When Mn2IrCo2PdGa2 [P-4m2] (at 2 GPa) is calculated with DFT-r2SCAN, the change in volume is -1.112 %. When 2H-niobium disulphide is calculated with rev-vdW-DF2 (remark: doubtful: a label or description may not fit the structure that was computed), the formation energy is -1.21 eV per atom. As measured, NbS2 (phase not stated) has a formation enthalpy of -1.23 eV/atom (298.15 K). When Sc2AlSb [Cmcm] is calculated with DFT-r2SCAN, the volume is 23.6 Å³ per atom. We ran DFT-HSE06 on SrTaSbO6 [P312] and found that its formation energy is -2.52 eV per atom.